Computed values

HfGeO4 (P-421m)
functional: PBE
remark: doubtful: it includes the strain energy of another functional's geometry
E$_{f}$: -2.47 eV atom⁻¹

beta-tin(IV) nitride
functional: PBE+D3
E$_{f}$: 0.38 eV atom⁻¹

europium(II) carbonate (R3m), at 3 GPa
functional: PBE
relative change in volume ΔV/V$_{0}$: -5.506 %

Al$_{2}$PAs (R3m)
functional: HSE06
calculated direct gap E$_{g}$,dir: 2.905 eV

Ti$_{2}$CN (P4/mmm)
functional: r²SCAN
remark: without LO-TO splitting
highest optical phonon frequency at Γ: 609 1/cm

Ge$_{4}$Si (Imma)
functional: SCAN
calculated band gap: 0.45 eV
measured: Ge0.8Si0.2 (alloy, Fd-3m): band gap = 0.86 eV (single crystal)

Cd$_{2}$SeTe (P3m1)
functional: PBE
mean atomic volume: 32.9 Å³ per atom

HfSnP$_{2}$I$_{2}$ (Pm)
functional: r²SCAN+rVV10
density of states within about 0.2 eV of the Fermi energy: 0.255 states/eV per atom

příbramite (copper antimony diselenide) (Pnma), -1% biaxial strain in the (010) plane
functional: PBE
calculated band gap: 0.52 eV
measured: unstrained CuSbSe2 (Pnma): band gap = 1.09 eV (approximate value)

WPtSe$_{2}$Te$_{2}$ (P2/m)
functional: optB88-vdW
polycrystalline shear modulus in the Voigt-Reuss-Hill approximation: 16.18 GPa
E$_{Hill}$: 41.97 GPa

PZT 50/50 (Pmm2), -1.2% biaxial strain in the (010) plane
functional: PBE
a: 3.981 angstrom
unit-cell edge length b: 8.042 angstrom
c-axis lattice parameter: 4.410 angstrom
theoretical density: 7.639 g/cm3
average nearest-neighbor distance: 2.043 angstrom
shortest Ti–X distance (X in the first shell): 1.755 angstrom

lanthanum scandium aluminum oxide La$_{2}$ScAl$_{3}$O$_{9}$ (P$\bar{3}$m1), on the lattice of La2YAl3O9
functional: r²SCAN
average nearest-neighbor distance: 2.021 angstrom
average of the 12 shortest interatomic distances from the Sc site: 2.626 angstrom